DFT results

Task: estimate the r2SCAN with independent particles and HSE06's gap, at long wavelengths result for Ba2CuScO4 in P4/mmm (gap: HSE06, wavelength: 589, thickness: 500).
Answer: static refractive index in the independent-particle approximation 2.03 and independent-particle birefringence Δn in the long-wavelength limit 0.010

Task: estimate the r2SCAN+rVV10 result for orthorhombic Dy₂TeSe₂(100) surface in Pnma, No. 62 (remark: 4f levels left out).
Answer: ionization potential 5.60 eV